r2SCAN predicts that FeVLiGe [#216] has an elastic shear modulus of 78 GPa and a Young's modulus (Y) of 169 GPa.